Calculated properties

YPd2GaSi in P4/nmm was studied in r2SCAN, where its ΔHf equals -0.92 eV atom⁻¹. In2 La6 N1 in Fm3̄m, #225 was studied in r2SCAN, where its ΔHf equals -0.69 eV atom⁻¹.